| Formula | Symmetry | Theory | Remark | Electron band mass [mₑ] |
|---|---|---|---|---|
| Sr₃NF₃ | #221 | LDA | - | 0.39 |
| Nb₂S₅ | #12 | r²SCAN | doubtful: it relaxed to a cell whose proportions differ from the given one's by over 8% | 0.65 |